Simulation summary

Calculations on SiH2Cl2 adsorbed on AlN(0001), with three F for every four top Al atoms (coverage 1.00 per nm², intact) with r2SCAN+rVV10 (remark: the slab has an unscreened polarization field; at best metastable, as a reacted form is lower in r2SCAN+rVV10; a bond of the surface opens) yield a net Bader charge of the adsorbate of 0.07 e and a VL shift upon adsorption of 0.23 eV.